First-principles data

ordered In0.75Ga0.25Sb0.25As0.75 (space group Pm, #6) | HISS+SOC | mean atomic volume: 29 Å³/atom
MnSb4Se7 (space group C2/m, #12), neutral interstitial O (O_i), 36-atom cell, chemical potentials of the pure elements | r²SCAN+rVV10 (remark: not the ground state; doubtful: it includes the strain energy of another functional's geometry) | E_f: -1.1 eV
ordered In0.125Ga0.625Al0.25P (space group Pm, #6), neutral vacant Ga site (Va_Ga) (site 3 of 5), periodic cell with 32 atoms | r2SCAN | mean outward displacement of first-shell atoms from the defect site: 0.002 angstrom | greatest distance moved by any host atom: 0.106 angstrom
MgLaCu2, thin (10-10)-oriented layer, thickness t ≈ 8 Å | HSE06 | theoretical VBM–CBM gap: 0.0 eV